Relaxed structures from a DFT study of As on Ga's site near the interface of Al2O3 on As-terminated GaAs(001)

They can include metastable forms and reference structures, such as a clean host or a free molecule. Learned potentials proposed many of the starting structures, and made any amorphous part.

A periodic cell (Al56As57Ga47H4O78), relaxed in r2SCAN:
242
Lattice="11.3358 0 0 0 11.3358 0 -0.0883 -0.3394 31.3893" pbc="T T T"
As 9.656 3.428 0.028
As 0.89 0.422 0.315
As 3.647 3.495 0.262
As 1.111 6.545 0.256
H 0.022 5.507 0.491
As 10.381 10.014 0.454
As 4.881 10.291 0.619
As 6.628 0.67 0.89
Ga 8.746 5.359 1.255
Ga 11.173 2.496 1.606
Ga 2.637 5.216 1.629
Ga 5.405 2.744 1.774
Ga 0.066 8.124 1.795
Ga 2.75 11.119 1.849
Ga 8.645 10.957 1.944
As 5.037 8.952 2.677
As 7.138 4.06 2.932
As 4.16 6.636 3.096
As 9.88 6.702 3.09
As 1.307 3.835 3.169
As 1.483 9.518 3.232
As 9.943 1.144 3.285
As 4.167 1.197 3.286
As 7.238 9.603 3.431
Ga 8.421 2.611 4.525
Ga 5.711 5.307 4.502
Ga 11.268 5.3 4.557
Ga 0.016 10.968 4.625
Ga 2.726 2.547 4.689
Ga 8.559 7.993 4.699
Ga 2.815 8.057 4.669
Ga 5.624 11.089 4.714
As 7.079 1.186 6.035
As 9.853 3.932 6.021
As 4.226 3.975 5.994
As 1.348 6.683 6.04
As 9.914 9.556 6.028
As 1.377 1.061 6.078
As 7.022 6.699 6.057
As 4.215 9.569 6.053
Ga 11.271 2.492 7.446
Ga 5.62 2.557 7.447
Ga 8.482 11.019 7.423
Ga 2.808 5.336 7.47
Ga 8.456 5.312 7.479
Ga -0.021 8.143 7.458
Ga 5.639 8.179 7.469
Ga 2.805 10.989 7.493
As 4.235 1.106 8.859
As 9.879 1.078 8.878
As 1.376 3.898 8.858
As 7.036 3.92 8.897
As 9.882 6.749 8.865
As 4.217 6.768 8.88
As 1.382 9.554 8.877
As 7.072 9.6 8.855
Ga 2.803 2.498 10.293
Ga 8.455 2.494 10.302
Ga 11.291 5.321 10.278
Ga 5.64 5.365 10.301
Ga 2.799 8.166 10.318
Ga 8.477 8.168 10.287
Ga 5.665 11.036 10.281
Ga 11.292 10.964 10.286
As 1.385 1.044 11.666
As 7.081 1.078 11.743
As 4.222 3.952 11.692
As 9.834 3.954 11.701
As 1.377 6.715 11.705
As 7.075 6.757 11.723
As 4.233 9.623 11.675
As 9.863 9.57 11.726
Ga 11.245 2.457 13.004
Ga 5.681 2.578 13.096
Ga 11.255 8.094 13.107
Ga 5.675 8.235 13.074
Ga 2.828 11.018 13.132
Ga 2.797 5.323 13.158
Ga 8.442 5.343 13.233
Ga 8.485 10.987 13.21
As 1.349 3.78 14.421
As 1.377 9.504 14.447
As 9.946 1.1 14.532
As 4.254 1.201 14.471
As 4.286 6.826 14.49
As 7.028 9.553 14.613
As 7.029 3.903 14.671
As 9.897 6.74 14.657
Ga 11.221 5.047 15.896
Ga 2.827 8.193 15.911
Ga 0.108 10.985 15.894
Ga 5.654 11.151 15.901
Ga 2.789 2.507 15.977
Ga 5.486 5.325 16.02
Ga 8.529 2.445 16.073
Ga 8.531 8.234 16.124
As 1.91 6.083 16.991
As 3.698 10.214 17.148
As 9.578 10.155 17.139
As 1.846 0.627 17.381
As 3.69 4.358 17.424
As 7.032 1.045 17.533
As 10.128 3.596 17.49
As 7.056 6.686 17.501
H 5.937 2.134 17.699
H 1.43 6.325 18.403
Al 8.71 5.21 18.601
Al 10.032 9.849 19.414
Al 4.236 10.27 19.504
O 9.751 6.109 19.7
Al 6.394 7.397 19.719
O 10.893 8.335 19.947
O 5.06 8.733 20.001
O 5.304 0.301 20.086
O 8.398 10.146 20.104
O 8.192 4.344 20.159
O 2.224 7.481 20.226
O 2.565 10.311 20.167
Al 7.263 0.143 20.289
O 2.719 1.986 20.267
Al 1.47 0.573 20.43
O 5.481 3.256 20.43
O 5.127 6.26 20.444
Al 1.185 9.07 20.388
O 0.059 10.656 20.413
O 8.25 1.617 20.57
Al 4.438 1.805 20.579
O 0.25 1.967 20.622
O 0.357 4.627 20.634
Al 3.934 7.551 20.689
Al 7.247 3.084 20.838
O 2.847 4.679 20.821
Al 1.549 5.904 20.808
O 7.754 7.75 20.771
Al 9.891 4.763 20.947
Al 9.599 7.422 20.924
Al 1.533 3.265 20.962
Al 4.598 4.706 21.149
Al 9.974 1.68 21.308
Al 7.87 9.248 21.841
O 9.684 3.284 22.098
O 9.604 8.914 22.135
O 7.2 10.931 22.103
O 9.746 6.061 22.188
O 1.06 9.047 22.163
O 1.772 0.62 22.292
O 4.393 1.719 22.349
O 3.755 7.723 22.421
Al 10.937 10.129 22.382
O 10.143 0.408 22.497
O 1.328 6.36 22.525
O 7.014 2.933 22.614
O 1.48 3.439 22.906
O 4.866 4.547 22.862
O 4.159 10.257 22.908
Al 3.411 0.398 23.025
Al 2.07 7.909 23.019
O 6.672 8.52 23.118
Al 4.933 8.814 23.24
Al 5.446 2.624 23.452
Al 8.562 3.096 23.469
Al 1.343 1.794 23.591
Al 7.514 0.239 23.733
Al 1.315 5.056 23.735
Al 9.561 5.927 23.924
O 8.635 1.556 24.234
O 11.217 10.334 24.182
O 6.006 0.937 24.347
O 8.513 4.529 24.445
O 8.76 7.39 24.427
Al 10.041 0.406 24.523
O 2.744 1.119 24.507
O 8.669 10.422 24.507
O -0.04 1.784 24.626
Al 4.636 5.068 24.607
O 2.781 5.604 24.593
O 11.115 5.37 24.681
O 2.073 8.492 24.669
Al 6.748 7.661 24.761
O 4.921 8.223 24.901
O 4.935 3.318 24.953
O 6.309 5.94 25.028
Al 9.132 8.896 25.283
Al 0.791 9.526 25.397
Al 3.501 8.974 25.801
O 4.257 10.571 25.946
Al 5.612 0.355 25.977
Al 7.547 4.986 25.954
O 7.54 8.603 26.134
Al 2.858 0.536 26.196
O 10.741 8.731 26.25
Al -0.049 1.948 26.409
Al 2.748 6.009 26.38
O 1.913 10.343 26.416
O 10.275 0.471 26.508
O 4.181 5.045 26.502
Al 10.794 5.133 26.556
Al 4.763 3.387 26.732
O 9.039 5.692 26.712
O 4.466 1.497 26.825
O 1.684 1.838 26.831
O 6.999 0.058 26.898
O 10.606 3.443 26.971
O 6.576 3.829 26.965
O 1.163 5.569 26.965
O 3.182 7.662 26.97
Al 7.637 8.342 27.827
O 7.208 6.674 28.13
Al 11.095 8.622 28.069
Al 10.285 0.224 28.285
O 3.843 3.14 28.42
O 9.341 8.513 28.482
Al 6.964 0.129 28.61
Al 1.644 2.278 28.581
Al 8.829 5.794 28.646
Al 4.469 1.396 28.724
O 11.144 1.709 28.715
Al 6.869 3.555 28.721
O 10.598 5.466 28.65
O 1.044 7.588 28.676
O 0.19 10.273 28.652
Al 2.964 7.67 28.768
O 8.537 4.017 28.853
Al 1.066 5.677 28.88
O 5.169 -0.234 29.001
O 2.672 0.862 29.045
O 6.292 1.908 28.975
Al 10.488 3.532 28.983
O 8.76 -0.167 29.123
O 1.059 3.829 29.15
O 2.913 5.853 29.084
O 6.976 9.408 29.118
O 4.82 7.696 29.324
O 3.018 9.403 29.344
O 5.701 4.811 29.44
Al 1.788 10.684 29.486
Al 3.939 4.463 29.621
Al 6.162 6.532 29.592
Al 4.911 9.467 29.614
Al 8.696 9.453 29.946
H 6.917 0.486 30.827
As 8.116 6.847 30.993

A periodic cell (Al56As57Ga47H4O78, charge +2), relaxed in HSE06:
242
Lattice="11.3358 0 0 0 11.3358 0 -0.0883 -0.3394 31.3893" pbc="T T T"
As 9.611 3.486 0.044
As 3.618 3.536 0.243
As 1.092 6.545 0.242
As 0.867 0.407 0.363
As 7.48 7.321 0.399
H 0.033 5.483 0.499
As 10.334 10.04 0.537
As 4.858 10.176 0.751
As 6.571 0.599 0.946
Ga 8.58 5.233 1.484
Ga 11.159 2.556 1.627
Ga 2.666 5.275 1.629
Ga 5.341 2.717 1.753
Ga 0.024 8.066 1.804
As 5.866 8.247 1.93
Ga 2.662 11.042 1.959
Ga 8.612 10.969 2.054
As 7.054 3.954 3.028
As 4.197 6.745 3.107
As 9.843 6.676 3.128
As 1.325 3.875 3.171
As 4.103 1.182 3.271
As 9.944 1.182 3.314
As 1.388 9.476 3.28
As 7.167 9.573 3.49
Ga 8.408 2.572 4.615
Ga 5.689 5.318 4.559
Ga 11.268 5.298 4.592
Ga 2.699 2.551 4.711
Ga 2.828 8.136 4.697
Ga 11.316 10.986 4.677
Ga 5.535 11.075 4.7
Ga 8.559 7.984 4.755
As 7.043 1.114 6.037
As 4.207 3.966 6.01
As 1.383 6.681 6.024
As 1.361 1.067 6.102
As 9.847 3.933 6.051
As 7.018 6.688 6.092
As 4.205 9.581 6.085
As 9.899 9.558 6.063
Ga 5.611 2.531 7.459
Ga 11.255 2.489 7.487
Ga 2.799 5.326 7.503
Ga 8.455 5.301 7.527
Ga -0.006 8.135 7.469
Ga 5.632 8.165 7.504
Ga 2.785 10.999 7.531
Ga 8.457 10.993 7.474
As 4.225 1.102 8.881
As 9.861 1.068 8.899
As 1.366 3.893 8.883
As 7.026 3.896 8.907
As 9.89 6.746 8.876
As 4.205 6.759 8.9
As 1.375 9.547 8.896
As 7.053 9.581 8.891
Ga 2.794 2.493 10.325
Ga 8.442 2.481 10.336
Ga 5.632 5.348 10.321
Ga 11.283 5.314 10.309
Ga 2.788 8.157 10.349
Ga 8.476 8.153 10.316
Ga 5.65 11.03 10.316
Ga 11.278 10.953 10.312
As 1.376 1.033 11.685
As 4.215 3.943 11.712
As 9.823 3.947 11.721
As 1.37 6.705 11.728
As 7.073 6.735 11.737
As 4.219 9.615 11.698
As 9.854 9.56 11.746
As 7.071 1.066 11.769
Ga 11.236 2.449 13.023
Ga 5.673 2.569 13.122
Ga 11.246 8.083 13.129
Ga 5.671 8.222 13.085
Ga 2.791 5.313 13.184
Ga 2.816 11.009 13.163
Ga 8.477 10.976 13.237
Ga 8.433 5.328 13.264
As 1.346 3.767 14.44
As 4.245 1.19 14.495
As 4.283 6.814 14.5
As 1.366 9.491 14.468
As 9.942 1.09 14.551
As 7.022 9.537 14.625
As 7.025 3.884 14.696
As 9.892 6.729 14.678
Ga 11.214 5.033 15.912
Ga 2.82 8.173 15.92
Ga 0.095 10.968 15.917
Ga 5.649 11.132 15.913
Ga 2.782 2.495 16.001
Ga 5.48 5.313 16.028
Ga 8.527 2.424 16.1
Ga 8.526 8.224 16.139
As 1.916 6.061 16.994
As 3.679 10.204 17.144
As 9.531 10.179 17.142
As 1.847 0.6 17.399
As 3.683 4.355 17.431
As 10.133 3.577 17.509
As 7.048 6.677 17.498
As 7.025 1.02 17.553
H 5.929 2.107 17.728
H 1.448 6.329 18.407
Al 8.702 5.202 18.577
Al 10.036 9.841 19.403
Al 4.239 10.249 19.487
O 9.741 6.11 19.674
Al 6.396 7.386 19.717
O 10.901 8.332 19.939
O 5.063 8.719 20
O 5.305 0.274 20.085
O 8.192 4.334 20.14
O 8.41 10.129 20.116
O 2.237 7.484 20.229
O 2.574 10.299 20.166
Al 7.27 0.124 20.267
O 2.732 1.981 20.253
Al 1.485 0.562 20.392
O 5.482 3.235 20.414
O 5.131 6.247 20.447
Al 1.191 9.067 20.384
O 0.061 10.648 20.411
O 8.261 1.595 20.553
Al 4.445 1.782 20.562
O 0.266 1.953 20.597
O 0.364 4.627 20.609
Al 3.945 7.541 20.692
Al 7.252 3.063 20.795
O 2.848 4.675 20.798
Al 1.556 5.903 20.775
O 7.748 7.743 20.78
Al 1.539 3.26 20.917
Al 9.894 4.755 20.899
Al 9.595 7.419 20.895
Al 4.597 4.685 21.117
Al 9.989 1.657 21.268
Al 7.882 9.239 21.836
O 9.701 3.266 22.048
O 9.747 6.054 22.15
O 9.611 8.897 22.136
O 7.205 10.913 22.104
O 1.067 9.048 22.159
O 1.785 0.608 22.267
O 4.406 1.685 22.335
O 3.781 7.715 22.429
Al 10.938 10.119 22.356
O 10.149 0.402 22.488
O 1.341 6.367 22.495
O 7.015 2.908 22.575
O 4.849 4.507 22.839
O 1.491 3.436 22.867
Al 3.41 0.382 23.01
Al 2.087 7.914 22.995
O 4.128 10.226 23.009
O 6.697 8.52 23.162
Al 4.957 8.799 23.257
Al 5.45 2.618 23.415
Al 8.574 3.058 23.39
Al 1.354 1.792 23.533
Al 7.517 0.224 23.726
Al 1.326 5.049 23.664
Al 9.545 5.932 23.864
O 8.642 1.548 24.212
O 11.205 10.325 24.171
O 6.021 0.93 24.352
O 8.511 4.503 24.353
Al 10.052 0.408 24.48
O 2.74 1.131 24.485
O 8.765 7.379 24.457
O -0.026 1.801 24.574
Al 4.613 5.048 24.565
O 11.111 5.353 24.618
O 2.769 5.588 24.567
O 8.659 10.419 24.557
O 2.071 8.47 24.661
Al 6.759 7.659 24.803
O 4.988 3.322 24.938
O 4.949 8.232 24.933
O 6.296 5.928 25.008
Al 9.13 8.889 25.314
Al 0.791 9.516 25.367
Al 7.511 4.884 25.804
Al 3.503 8.992 25.773
Al 5.61 0.358 25.971
O 4.245 10.59 25.968
Al 2.853 0.531 26.16
Al 0.001 1.992 26.332
Al 2.738 6.036 26.336
O 7.6 8.492 26.273
O 10.742 8.754 26.274
Al 10.841 5.103 26.422
O 1.903 10.341 26.387
O 10.322 0.544 26.502
O 4.146 5.033 26.472
O 9.01 5.597 26.603
Al 4.748 3.387 26.701
O 4.469 1.514 26.824
O 1.706 1.851 26.822
O 6.968 0.037 26.925
O 1.137 5.629 26.943
O 10.665 3.465 26.972
O 6.569 3.851 26.956
O 3.182 7.679 26.951
Al 7.753 8.402 27.993
Al 11.142 8.709 28.072
Al 10.355 0.35 28.256
O 3.805 3.156 28.409
Al 8.865 5.621 28.367
Al 6.954 0.166 28.624
Al 1.712 2.346 28.556
O 7.506 6.75 28.595
O 9.44 8.642 28.615
Al 4.461 1.403 28.712
Al 6.825 3.571 28.713
O 10.566 5.499 28.704
O 1.054 7.636 28.669
Al 2.961 7.715 28.733
O 0.209 10.36 28.666
O 11.219 1.783 28.787
O 8.495 4.005 28.883
Al 1.06 5.744 28.852
O 5.166 -0.223 29.046
O 6.257 1.931 28.982
Al 10.584 3.55 29.045
O 8.814 0.058 29.089
O 2.681 0.9 29.074
O 1.105 3.904 29.135
O 2.919 5.916 29.08
O 7.136 9.534 29.235
O 4.873 7.786 29.283
O 5.684 4.868 29.41
O 2.984 9.43 29.387
Al 1.779 10.746 29.523
Al 3.913 4.498 29.592
Al 6.11 6.569 29.73
Al 4.811 9.53 29.699
Al 8.84 9.79 29.907
H 6.873 0.329 30.879

A periodic cell (Al56As57Ga47H4O78, charge +1, net moment 1 μB), relaxed in HSE06:
242
Lattice="11.3358 0 0 0 11.3358 0 -0.0883 -0.3394 31.3893" pbc="T T T"
As 9.605 3.48 0.043
As 3.627 3.542 0.255
As 1.1 6.517 0.257
As 7.624 7.399 0.313
As 0.882 0.408 0.373
H 0.015 5.479 0.497
As 10.349 10.036 0.528
As 4.93 10.292 0.708
As 6.635 0.709 0.9
Ga 8.602 5.282 1.446
Ga 11.139 2.519 1.625
Ga 2.646 5.24 1.692
Ga 5.371 2.749 1.761
Ga 0.044 8.069 1.8
As 5.841 8.235 1.789
Ga 2.727 11.047 1.922
Ga 8.602 10.972 2.024
As 7.066 3.998 3.031
As 9.856 6.68 3.128
As 1.284 3.823 3.17
As 4.104 6.611 3.2
As 4.125 1.192 3.269
As 9.931 1.154 3.312
As 1.432 9.477 3.258
As 7.13 9.544 3.387
Ga 8.39 2.562 4.595
Ga 5.637 5.282 4.582
Ga 11.252 5.273 4.59
Ga 2.689 2.526 4.704
Ga 8.514 7.997 4.703
Ga 2.801 8.063 4.693
Ga -0.014 10.956 4.652
Ga 5.543 11.031 4.657
As 7.025 1.087 6.019
As 4.193 3.913 6.043
As 1.341 6.661 6.049
As 9.883 9.533 6.039
As 1.352 1.039 6.097
As 9.827 3.911 6.05
As 7.002 6.679 6.073
As 4.189 9.55 6.056
Ga 8.451 10.977 7.447
Ga 5.595 2.481 7.463
Ga 11.244 2.467 7.475
Ga 2.783 5.303 7.498
Ga 8.431 5.291 7.509
Ga 11.29 8.112 7.468
Ga 5.62 8.152 7.482
Ga 2.78 10.964 7.51
As 9.848 1.047 8.893
As 4.209 1.062 8.89
As 1.351 3.871 8.885
As 7.01 3.873 8.898
As 4.195 6.743 8.893
As 9.861 6.724 8.885
As 1.357 9.524 8.887
As 7.043 9.566 8.881
Ga 2.781 2.469 10.318
Ga 8.431 2.466 10.323
Ga 5.619 5.329 10.309
Ga 11.268 5.295 10.304
Ga 2.775 8.138 10.336
Ga 8.455 8.138 10.313
Ga 11.269 10.935 10.302
Ga 5.642 11.002 10.314
As 1.363 1.013 11.687
As 4.203 3.924 11.71
As 9.811 3.927 11.722
As 1.358 6.687 11.726
As 7.056 6.717 11.739
As 9.842 9.544 11.745
As 4.207 9.591 11.7
As 7.061 1.05 11.766
Ga 11.226 2.433 13.023
Ga 5.664 2.553 13.117
Ga 11.236 8.069 13.125
Ga 5.658 8.202 13.087
Ga 2.781 5.296 13.178
Ga 2.808 10.99 13.159
Ga 8.469 10.963 13.233
Ga 8.422 5.313 13.259
As 1.336 3.752 14.442
As 4.236 1.175 14.496
As 4.271 6.796 14.506
As 1.357 9.476 14.472
As 9.932 1.076 14.556
As 7.013 9.523 14.626
As 7.014 3.87 14.699
As 9.882 6.715 14.678
Ga 11.206 5.022 15.913
Ga 2.811 8.159 15.925
Ga 0.088 10.956 15.919
Ga 5.642 11.119 15.916
Ga 2.775 2.482 16
Ga 5.471 5.298 16.033
Ga 8.519 2.416 16.102
Ga 8.519 8.213 16.138
As 1.909 6.047 17.004
As 9.528 10.164 17.148
As 3.672 10.193 17.153
As 1.84 0.59 17.404
As 3.674 4.339 17.437
As 10.121 3.573 17.515
As 7.041 6.67 17.506
As 7.02 1.009 17.558
H 5.924 2.095 17.735
H 1.44 6.309 18.418
Al 8.701 5.205 18.588
Al 10.038 9.842 19.41
Al 4.239 10.256 19.496
O 9.742 6.114 19.683
Al 6.397 7.39 19.724
O 10.904 8.334 19.947
O 5.066 8.725 20.006
O 5.304 0.281 20.092
O 8.412 10.135 20.121
O 8.192 4.342 20.152
O 2.239 7.488 20.236
O 2.574 10.303 20.176
Al 7.273 0.131 20.269
O 2.732 1.985 20.26
Al 1.486 0.567 20.403
O 5.485 3.243 20.42
Al 1.193 9.071 20.393
O 0.064 10.651 20.416
O 5.131 6.254 20.455
O 8.264 1.603 20.556
Al 4.447 1.79 20.571
O 0.268 1.959 20.605
O 0.367 4.632 20.617
Al 3.946 7.549 20.702
Al 7.254 3.069 20.806
O 2.851 4.678 20.807
Al 1.56 5.906 20.786
O 7.75 7.749 20.785
Al 1.541 3.264 20.93
Al 9.896 4.761 20.912
Al 9.597 7.423 20.907
Al 4.6 4.692 21.128
Al 9.991 1.663 21.277
Al 7.884 9.248 21.842
O 9.703 3.272 22.055
O 9.613 8.905 22.138
O 7.21 10.925 22.107
O 9.754 6.06 22.162
O 1.068 9.051 22.167
O 1.788 0.618 22.277
O 4.408 1.701 22.343
O 3.781 7.726 22.436
Al 10.94 10.124 22.367
O 10.154 0.407 22.493
O 1.345 6.371 22.504
O 7.019 2.915 22.582
O 4.855 4.52 22.847
O 1.492 3.444 22.878
Al 3.416 0.396 23.019
Al 2.089 7.918 23.007
O 4.139 10.242 22.985
O 6.697 8.532 23.16
Al 4.956 8.814 23.263
Al 5.457 2.624 23.429
Al 8.578 3.068 23.401
Al 1.357 1.8 23.549
Al 7.523 0.234 23.732
Al 1.331 5.058 23.684
Al 9.556 5.939 23.882
O 8.648 1.556 24.218
O 11.209 10.329 24.179
O 6.025 0.944 24.352
O 8.512 4.515 24.356
Al 10.056 0.414 24.499
O 2.747 1.144 24.492
O 8.776 7.394 24.452
O -0.022 1.804 24.588
Al 4.623 5.062 24.577
O 11.12 5.365 24.635
O 2.777 5.602 24.576
O 8.667 10.427 24.552
O 2.076 8.48 24.668
Al 6.762 7.677 24.804
O 5.002 3.336 24.947
O 4.95 8.251 24.936
O 6.306 5.946 25.007
Al 9.142 8.9 25.315
Al 0.797 9.525 25.38
Al 7.519 4.905 25.814
Al 3.504 9.013 25.79
Al 5.62 0.38 25.979
O 4.26 10.608 25.96
Al 2.866 0.551 26.173
O 7.602 8.521 26.255
O 10.751 8.76 26.281
Al -0.001 1.994 26.353
Al 2.752 6.049 26.353
O 1.925 10.351 26.382
O 10.324 0.538 26.504
O 4.166 5.054 26.47
Al 10.852 5.118 26.455
O 9.02 5.616 26.593
Al 4.763 3.407 26.717
O 4.472 1.533 26.823
O 1.709 1.863 26.827
O 6.994 0.069 26.912
O 10.659 3.471 26.969
O 6.58 3.872 26.964
O 1.158 5.631 26.952
O 3.193 7.694 26.961
Al 7.75 8.417 27.975
Al 11.147 8.707 28.09
Al 10.354 0.335 28.265
O 3.84 3.182 28.415
Al 8.868 5.651 28.361
O 7.483 6.757 28.521
Al 6.964 0.171 28.618
Al 1.696 2.346 28.569
O 9.437 8.637 28.607
Al 4.471 1.426 28.719
Al 6.836 3.593 28.727
O 10.576 5.517 28.669
O 1.065 7.639 28.678
Al 2.981 7.724 28.749
O 0.224 10.361 28.662
O 11.211 1.783 28.77
O 8.509 4.03 28.875
Al 1.074 5.749 28.875
O 5.173 -0.207 28.999
O 6.272 1.948 28.974
O 8.818 0.035 29.095
O 2.686 0.915 29.069
Al 10.568 3.557 29.054
O 1.094 3.905 29.137
O 2.934 5.919 29.08
O 7.125 9.544 29.21
O 4.878 7.801 29.3
O 5.706 4.89 29.43
O 2.991 9.444 29.378
Al 1.789 10.757 29.539
Al 3.937 4.513 29.62
Al 6.147 6.598 29.736
Al 4.82 9.56 29.7
Al 8.821 9.758 29.929
H 6.943 0.53 30.841

A periodic cell (Al56As57Ga47H4O78), relaxed in HSE06:
242
Lattice="11.3358 0 0 0 11.3358 0 -0.0883 -0.3394 31.3893" pbc="T T T"
As 9.669 3.408 0.001
As 0.899 0.378 0.347
As 3.619 3.558 0.279
As 1.115 6.547 0.254
H 0.066 5.475 0.513
As 10.36 10.021 0.479
As 4.874 10.133 0.75
As 6.567 0.586 0.931
Ga 8.76 5.339 1.221
Ga 11.2 2.509 1.591
Ga 5.38 2.733 1.738
Ga 2.701 5.324 1.674
Ga 0.028 8.105 1.776
As 5.897 8.128 1.816
Ga 2.724 11.022 1.908
Ga 8.61 10.93 2.006
As 7.099 4.075 2.901
As 1.32 3.881 3.144
As 9.839 6.7 3.079
As 4.175 6.837 3.132
As 4.116 1.196 3.248
As 9.921 1.172 3.269
As 1.398 9.509 3.265
As 7.103 9.539 3.407
Ga 8.386 2.632 4.509
Ga 11.252 5.312 4.543
Ga 5.67 5.354 4.473
Ga 11.305 11.004 4.635
Ga 5.553 11.074 4.646
Ga 2.699 2.564 4.672
Ga 8.523 8.016 4.686
Ga 2.796 8.148 4.695
As 7.043 1.15 5.976
As 9.833 3.943 6.008
As 4.216 3.986 5.967
As 1.351 6.699 6.015
As 9.887 9.564 6.023
As 1.357 1.08 6.074
As 7.011 6.697 6.051
As 4.203 9.603 6.061
Ga 5.609 2.548 7.407
Ga 11.248 2.507 7.441
Ga 11.306 8.149 7.441
Ga 8.454 11.023 7.41
Ga 2.796 5.341 7.454
Ga 8.445 5.317 7.479
Ga 5.633 8.18 7.458
Ga 2.786 11.016 7.495
As 4.224 1.124 8.854
As 9.856 1.084 8.867
As 1.361 3.911 8.851
As 7.019 3.91 8.877
As 4.202 6.776 8.869
As 9.874 6.759 8.858
As 1.367 9.563 8.869
As 7.052 9.608 8.853
Ga 2.79 2.513 10.29
Ga 8.438 2.499 10.3
Ga 11.28 5.332 10.278
Ga 5.628 5.366 10.286
Ga 2.785 8.175 10.314
Ga 8.466 8.177 10.282
Ga 5.648 11.047 10.28
Ga 11.274 10.973 10.278
As 1.373 1.052 11.662
As 7.069 1.082 11.747
As 4.212 3.962 11.692
As 9.821 3.962 11.699
As 1.368 6.723 11.708
As 7.067 6.757 11.714
As 4.218 9.632 11.675
As 9.851 9.579 11.725
Ga 11.233 2.465 13.004
Ga 5.671 2.586 13.099
Ga 11.244 8.103 13.108
Ga 5.67 8.242 13.066
Ga 2.815 11.028 13.136
Ga 2.791 5.333 13.163
Ga 8.43 5.349 13.235
Ga 8.476 10.993 13.218
As 1.342 3.787 14.424
As 9.94 1.106 14.541
As 4.244 1.207 14.478
As 4.288 6.834 14.489
As 1.367 9.512 14.453
As 7.021 9.555 14.618
As 7.024 3.905 14.678
As 9.886 6.749 14.662
Ga 11.21 5.056 15.898
Ga 2.824 8.198 15.905
Ga 0.098 10.987 15.91
Ga 5.649 11.155 15.907
Ga 2.779 2.513 15.983
Ga 5.485 5.332 16.022
Ga 8.524 2.447 16.087
Ga 8.526 8.241 16.138
As 1.915 6.089 16.977
As 3.682 10.226 17.148
As 9.545 10.187 17.151
As 1.849 0.624 17.392
As 3.677 4.376 17.418
As 7.025 1.046 17.547
As 10.133 3.597 17.498
As 7.061 6.678 17.513
H 5.93 2.135 17.714
H 1.46 6.366 18.388
Al 8.716 5.204 18.614
Al 10.027 9.847 19.424
Al 4.229 10.261 19.505
O 9.753 6.104 19.716
Al 6.388 7.389 19.729
O 10.887 8.335 19.947
O 5.047 8.718 19.993
O 5.301 0.288 20.094
O 8.393 10.14 20.114
O 8.2 4.335 20.169
O 2.216 7.463 20.243
O 2.559 10.296 20.171
Al 7.266 0.139 20.297
O 2.725 1.977 20.283
Al 1.475 0.563 20.444
O 5.487 3.245 20.445
Al 1.177 9.06 20.398
O 0.06 10.648 20.426
O 5.123 6.251 20.46
O 8.257 1.609 20.578
Al 4.443 1.794 20.593
O 0.256 1.958 20.637
O 0.365 4.619 20.651
Al 3.929 7.542 20.696
Al 7.257 3.076 20.849
O 2.853 4.665 20.841
Al 1.558 5.888 20.838
O 7.749 7.748 20.779
Al 9.594 7.418 20.933
Al 1.536 3.253 20.981
Al 9.895 4.76 20.958
Al 4.603 4.694 21.165
Al 9.979 1.674 21.32
Al 7.87 9.244 21.846
O 9.685 3.278 22.102
O 9.603 8.908 22.136
O 7.206 10.926 22.111
O 9.749 6.057 22.199
O 1.054 9.033 22.17
O 1.784 0.615 22.302
O 4.405 1.708 22.361
O 3.76 7.724 22.425
Al 10.935 10.121 22.384
O 10.15 0.401 22.504
O 1.34 6.351 22.547
O 7.022 2.923 22.621
O 1.483 3.431 22.921
O 4.874 4.526 22.875
O 4.157 10.248 22.922
Al 3.421 0.392 23.036
Al 2.077 7.906 23.022
O 6.675 8.518 23.128
Al 4.938 8.811 23.251
Al 5.455 2.621 23.458
Al 8.567 3.09 23.474
Al 1.352 1.784 23.597
Al 7.527 0.237 23.737
Al 1.323 5.048 23.753
Al 9.565 5.919 23.936
O 8.649 1.551 24.236
O 11.222 10.325 24.181
O 6.023 0.929 24.36
O 8.513 4.523 24.445
O 8.768 7.386 24.436
Al 10.052 0.399 24.524
O 2.75 1.116 24.513
O 8.68 10.422 24.514
O -0.026 1.769 24.634
Al 4.644 5.052 24.619
O 2.794 5.589 24.604
O 11.119 5.358 24.688
O 2.081 8.485 24.67
Al 6.755 7.661 24.771
O 4.929 8.226 24.909
O 4.953 3.307 24.965
O 6.314 5.938 25.032
Al 9.141 8.893 25.285
Al 0.8 9.519 25.392
Al 3.504 8.976 25.802
O 4.261 10.572 25.946
Al 5.618 0.348 25.985
Al 7.549 4.982 25.954
O 7.555 8.603 26.137
Al 2.868 0.524 26.197
O 10.753 8.729 26.246
Al -0.033 1.933 26.414
Al 2.765 6.005 26.387
O 1.928 10.326 26.41
O 10.287 0.465 26.514
O 4.191 5.032 26.503
Al 10.806 5.119 26.565
Al 4.778 3.378 26.742
O 9.046 5.673 26.704
O 4.471 1.487 26.836
O 1.695 1.815 26.844
O 6.985 0.038 26.923
O 10.627 3.428 26.973
O 6.585 3.824 26.97
O 1.178 5.562 26.957
O 3.197 7.66 26.973
Al 7.652 8.357 27.834
O 7.218 6.686 28.113
Al 11.11 8.625 28.062
Al 10.294 0.223 28.287
O 3.875 3.135 28.429
O 9.361 8.536 28.472
Al 6.961 0.106 28.632
Al 1.644 2.265 28.589
O 10.614 5.453 28.619
Al 8.84 5.778 28.623
Al 4.482 1.389 28.731
O 11.159 1.701 28.722
Al 6.876 3.547 28.724
O 1.052 7.583 28.666
O 0.199 10.272 28.658
O 8.544 4.007 28.844
Al 2.969 7.671 28.768
Al 1.08 5.67 28.861
O 5.165 -0.242 29.049
O 6.3 1.896 28.985
Al 10.505 3.528 28.974
O 8.773 -0.152 29.131
O 2.677 0.865 29.074
O 1.073 3.824 29.14
O 2.924 5.855 29.073
O 7.011 9.42 29.134
O 5.718 4.821 29.441
O 4.826 7.711 29.355
O 3.002 9.398 29.372
Al 1.783 10.687 29.504
Al 3.956 4.47 29.617
Al 6.181 6.543 29.576
Al 4.863 9.479 29.693
Al 8.722 9.475 29.931
H 6.837 0.34 30.859
As 8.184 6.826 30.933
